formula, system, theory, remark, result
a vacancy of O at the head-to-tail 90° domain wall on (011) in polar orthorhombic (Pca21) Hf0.5Zr0.5O2, "a twin that exchanges b and c, by the operation (a,c,b), cations ordered in planes that alternate along a, charge 0, defect at (0.25, 0.75, 0.75) of the non-polar parent's cell, 3-fold O site, one defect per 75 Å² of wall", LDA on r2SCAN+rVV10 geometries, not checked against measurements; the wall slides freely from some places, "defect–wall interaction energy, with attraction counted as positive 0.256 eV"
Mg in place of Al paired with O in place of N at the 180° domain wall on (10-10) in wurtzite AlN, "the zigzag inversion boundary IDB*, charge 0, defect at (0.333, 0.667, 0) and (-0.333, 0.333, 0) of the non-polar parent's cell, one defect per 185 Å² of wall", r2SCAN+rVV10, not checked against measurements, "defect–wall interaction energy, with attraction counted as positive 0.220 eV; defect energy offset between the two domains, magnitude 0.000 eV"
Si_Hf + V_O complex at the (100)-plane 180° domain wall in Pca2₁ orthorhombic Hf0.5Zr0.5O2, "tetragonal mode changes sign, polar-layer registry maintained, [001] cation ordering in alternating layers, defect charge 0, coordinates (0, 0, 0) and (0.25, -0.25, 0.25) referred to the paraelectric parent cell, 3-fold coordinated oxygen position, one complex in 51 Å² of wall", HSE06 on r2SCAN+rVV10 geometries, not checked against measurements; the defect partly reverses its neighbours; the wall slides freely from some places, "defect–wall interaction energy, with attraction counted as positive 0.243 eV"
Mg in place of Al paired with a vacancy of N at the 180° domain wall on (11-20) in wurtzite AlN, "the armchair inversion boundary, charge +2, defect at (0.333, 0.667, 0) and (-0.333, 0.333, 0) of the non-polar parent's cell, one defect per 107 Å² of wall", PBEsol on r2SCAN+rVV10 geometries, "not checked against measurements; uncorrected for its images' field, which can attract the wall", "defect–wall interaction energy, with attraction counted as positive 0.323 eV; defect energy offset between the two domains, magnitude 0.000 eV"
In in place of Al at the 180° domain wall on (21-30) in wurtzite AlN, "an IDB* with a kink every 2½ cells, whose step moves those kinks, charge 0, one defect per 123 Å² of wall", PBEsol on r2SCAN+rVV10 geometries, not checked against measurements, "defect–wall interaction energy, with attraction counted as positive 0.019 eV; defect energy offset between the two domains, magnitude 0.000 eV"
Nb dopant on the Hf site at the 180° (100) domain wall in orthorhombic Pca2_1 HfO2, "tetragonal sense reversed at the wall, polar layers in step, q = +1, defect at (0, 0, 0) of the non-polar parent cell, 51 Å²/defect of wall", LDA on r2SCAN+rVV10 geometries, "not checked against measurements; uncorrected for its images' field, which can attract the wall", "defect–wall interaction energy, with attraction counted as positive 0.093 eV; defect energy offset between the two domains, magnitude 0.002 eV"
O vacancy at the 180° domain boundary on the (010) plane in polar Pca2₁ HfO2, "with the tetragonal pattern reversed and the polar layers in register, which is locally Pbca, at -2% biaxial strain across the polar axis, charge 0, defect at (0.25, 0.75, 0.25) of the non-polar parent's cell, 3-fold O site, one defect per 52 Å² of wall", PBEsol on r2SCAN+rVV10 geometries, not checked against measurements, "defect–wall interaction energy, with attraction counted as positive 0.018 eV; defect energy offset between the two domains, magnitude 0.001 eV"
La in place of Hf paired with a vacancy of O at the 180° domain wall on (110) in polar orthorhombic (Pca21) Hf0.5Zr0.5O2, "with the tetragonal pattern reversed and the polar layers in register, cations ordered in planes that alternate along c, charge +1, defect at (0, 0, 0) and (0.25, -0.25, -0.25) of the non-polar parent's cell, 3-fold O site, one defect per 74 Å² of wall", r2SCAN+rVV10, "not checked against measurements; the defect changes its form as the wall passes; a layer can be half reversed, so the wall's places are only nominal; the wall slides freely from some places; the wall is held partway through a step, so it depends on the defects' spacing; uncorrected for its images' field, which can attract the wall", "defect–wall interaction energy, with attraction counted as positive 0.642 eV"
Y dopant on the Hf site at the 180° (010) domain wall in orthorhombic Pca2_1 HfO2, "tetragonal-preserving, in-register wall, -2% biaxial strain normal to the polar direction, q=-1, defect at (0, 0, 0) in non-polar parent coordinates, wall area per defect 52 Å²", r2SCAN on r2SCAN+rVV10 geometries, "not checked against measurements; the wall is held partway through a step, so it depends on the defects' spacing; uncorrected for its images' field, which can attract the wall", "defect–wall interaction energy, with attraction counted as positive 0.129 eV"